Computed values

amorphous gallium-zinc oxide (1:2 Ga:Zn), Zn atom (bonded to 4 O at 1.90 to 2.13 Å), no defects, quench #7 by DFT-r2SCAN (remark: such values missed their lab check; a learned potential made the glass) → ⁶⁷Zn NQCC (C_Q) 25.9 MHz, asymmetry η_Q of the quadrupole coupling tensor 0.54
amorphous gallium-zinc oxide (1:5 Ga:Zn), Zn atom (bonded to 4 O at 1.93 to 2.16 Å), no defects, quench #3 by HSE06 on r²SCAN geometries (remark: such values missed their lab check; a learned potential made the glass) → ⁶⁷Zn NQCC (C_Q) 30.7 MHz